Calculated properties

According to transition-state theory with Eckart tunneling on PW6B95-D3(BJ)//ωB97X-D3(BJ), the gas-phase formation of Mo(OOH)I3 and HI from MoI4 and H2O2 by protonolysis (remark: the same calculation in ωB97M-V missed its lab check on rates) has a log10 of the rate constant in cm³ molecule⁻¹ s⁻¹ (100 °C, high-pressure limit) of -18.9, a log10 of the rate constant in cm³ molecule⁻¹ s⁻¹ (200 °C, high-pressure limit) of -17.9, a log10 of the rate constant in cm³ molecule⁻¹ s⁻¹ (300 °C, high-pressure limit) of -17.2 and a log10 of the rate constant in cm³ molecule⁻¹ s⁻¹ (400 °C, high-pressure limit) of -16.6.